When one O2 molecule on free-standing monolayer hexagonal BN with a 13-atom nanopore (the three rings meeting at one B) whose 9 rim atoms each bear a single H (physisorbed) is calculated with r2SCAN+rVV10, the maximum atomic displacement in the sheet is 0.15 Å and the net spin moment is 2 μB.
We ran r2SCAN+rVV10 on one CH4 molecule on free-standing graphene with a hexagonal pore made by removing one C6 ring (dissociated, with chemical bonding to the sheet) (remark: one such state, which may not be the lowest) and found that its maximum atomic displacement in the sheet is 0.22 Å, its net spin moment is 0.00 μB, its magnitude of the strongest oppositely oriented atomic moment, PAW-sphere integration is 0.55 μB and its largest absolute atomic moment inside the PAW augmentation sphere is 0.55 μB.